{"compound": "Sc2CrHfS6", "space_group": "R3", "method": "r²SCAN", "average QTAIM charge of Sc [e]": 1.88, "average QTAIM charge of Cr [e]": 1.30, "average QTAIM charge of Hf [e]": 2.24, "average QTAIM charge of S [e]": -1.22}
{"compound": "Cs4NaPu3Br12", "space_group": "C2/m", "method": "r2SCAN+U", "volume per atom [Å3/atom]": 39.9}
{"compound": "La7GaBi2N2", "space_group": "I4/mmm", "method": "r2SCAN+rVV10", "4p orbital population per Ga atom (occupied states)": 2.2, "centre of gravity of the occupied Ga 4p states with respect to the Fermi energy [eV]": -1.22, "6s orbital population per Bi atom (occupied states)": 1.6, "centre of gravity of the occupied Bi 6s states with respect to the Fermi energy [eV]": -11.00, "6p orbital population per Bi atom (occupied states)": 3.7, "centre of gravity of the occupied Bi 6p states with respect to the Fermi energy [eV]": -2.59}
{"compound": "Rb2SnH4", "space_group": "P21/m", "method": "r²SCAN", "average Bader volume per Rb atom [Å3]": 30.8, "average Bader volume per Sn atom [Å3]": 33.6, "average Bader volume per H atom [Å3]": 15.9}
{"compound": "BaZnCl4", "space_group": "Pbcn", "method": "r2SCAN+rVV10", "valence-band separation Ev1 − Ev2 [eV]": 0.00}
{"compound": "CsRbH2", "space_group": "P4/mmm", "method": "r2SCAN+rVV10 shifted to the HSE06 gap", "zero-frequency electronic refractive index": 1.66, "high-frequency relative permittivity": 2.75, "589 nm refractive index": 1.72, "static electronic birefringence": 0.004, "birefringence at a wavelength of 589 nm": 0.003, "Abbe's number": 15}
{"compound": "La3Cu4Al4", "space_group": "I-43m", "method": "r²SCAN", "bare intraband plasma frequency ħω_p [eV]": 2.37, "energy of the lowest-lying plasmon [eV]": 11.88, "solar absorptance αs (opaque) [%]": 42, "visible light transmittance of a 10 nm film [%]": 22, "mean interband ε″ (800–2500 nm)": 40}
{"compound": "Th2AsBr2", "space_group": "P-3m1", "method": "r2SCAN+rVV10", "density of states at the Fermi energy including spin-orbit interaction [per eV per atom]": 0.32}